[r2SCAN molecular dynamics] initially bare Al(100), then modified (added Cl: 3.1 per nm²), recoil ejection of AlCl from the surface, kick along the outward normal to the group fragment of 1 Al and 1 Cl as a whole, which has 1 Al-Al and 2 Al-Cl bonds to the surface and whose Al lies 1.87 Å below the highest atom, 1.27 nm² cell at 0 K (remark: not checked against measurements): outward kinetic energy left to the fragment of 1 Al and 1 Cl once it has escaped (estimated after a recoil of 5.009 eV) = 0.03 eV, outward kinetic energy left to the fragment of 1 Al and 1 Cl once it has escaped (estimated after a recoil of 5.637 eV) = 1.13 eV